Calculated properties

crystal	space group	system	theory	enthalpy of formation [eV/atom]
chalcopyrite AgAlSe2	I-42d	-	r2SCANh	-0.79
AlTa2O6	Cmmm	NM calculation	HSE	-2.90
HfZrS6	Pm	-	rev-vdW-DF2	-1.31
Hf2IrPd3	P4mm	-	r²SCAN	-0.73